Simulation summary

Au2CuSn4 [C2/m]
functional: r2SCAN
shortest distance from Cu to its first shell of neighbours: 2.679 Å
longest distance from Cu to its first shell of neighbours: 2.722 Å

CoCuInSb [P2/m]
functional: r2SCAN
shortest distance from Cu to its first shell of neighbours: 2.517 Å
longest distance from Cu to its first shell of neighbours: 2.707 Å

Cu₂ZnSi₂ [C2/m]
functional: r2SCAN
shortest distance from Cu to its first shell of neighbours: 2.367 Å
longest distance from Cu to its first shell of neighbours: 2.661 Å